DFT results

According to r²SCAN+rVV10, Y₂Te₃ (Fddd) has a highest principal lattice thermal conductivity (LTC) at 300 K from an r2SCAN phonon BTE calculation of 3.12 W/m-K.

At the r²SCAN+rVV10 level, LaNdTe3 (Pnma) shows a highest principal lattice thermal conductivity (LTC) at 300 K from an r2SCAN phonon BTE calculation of 2.17 W/m-K.

At the DFT-r2SCAN level, UMg₂CaN₄ (I4/mmm) shows a highest principal lattice thermal conductivity (LTC) at 300 K from an r2SCAN phonon BTE calculation of 8.48 W/m-K.

At the r²SCAN+rVV10 level, Sn₃KAs₃ (Pnma) shows a highest principal lattice thermal conductivity (LTC) at 300 K from an r2SCAN phonon BTE calculation of 3.29 W/m-K.

At the DFT-r2SCAN level, Ti8Al4C3O (P63/mmc) (temperature: 300, grain: 20) (remark: without scattering by electrons; metallic, and in good metals electrons carry most of the heat; the lattice part leaves out scattering by electrons, so may be too high) shows a highest principal lattice thermal conductivity (LTC) at 300 K from an r2SCAN phonon BTE calculation of 20.22 W/m-K, a mean κ_lat at 300 K with no phonon–isotope scattering (r2SCAN phonon BTE) of 19.93 W/m-K, a r2SCAN phonon thermal conductivity in the a direction at 300 K from Boltzmann transport theory of 20.22 W/m-K, a b-axis κl at T = 300 K obtained by solving the BTE with the r²SCAN functional of 20.22 W/m-K and a c-axis κ_lat at 300 K from first-principles Boltzmann transport (r²SCAN) of 16.58 W/m-K.

According to r²SCAN+rVV10, MgZnTeS (P3m1) has a highest principal lattice thermal conductivity (LTC) at 300 K from an r2SCAN phonon BTE calculation of 17.62 W/m-K.

At the r²SCAN+rVV10 level, BaCaMgBi2 (Cmc21) shows a highest principal lattice thermal conductivity (LTC) at 300 K from an r2SCAN phonon BTE calculation of 2.54 W/m-K.

According to DFT-r2SCAN, Mg3ZnS4 (P-43m) has a highest principal lattice thermal conductivity (LTC) at 300 K from an r2SCAN phonon BTE calculation of 17.73 W/m-K and an increase in κL from natural abundance to isotopically pure at 300 K in r2SCAN of 5.28 %.